compound & symmetry & case & theory & average Ni 2p3/2 binding energy (core-hole method) [eV] & range of Ni 2p3/2 core-level binding energies across sites [eV] \\
\hline
hexagonal PrNiP & P6$_{3}$/mmc, no. 194 & element: Ni & r2SCAN, with a core hole & 852.45 & 0.00 \\